First-principles data

formula; method; remark; migration barrier of the Al vacancy (along [-111]) [eV]; migration barrier of the Al vacancy (along [1-45]) [eV]; migration barrier of the Al self-interstitial (along [-111]) [eV]; migration barrier of the Al self-interstitial (along [1-45]) [eV]
Al self-diffusion along the Σ7 (321)[-111] symmetric tilt grain boundary in fcc Al; GGA-PBEsol; the same calculation in r2SCAN missed its lab check; 0.39; 0.39; 0.63; 0.63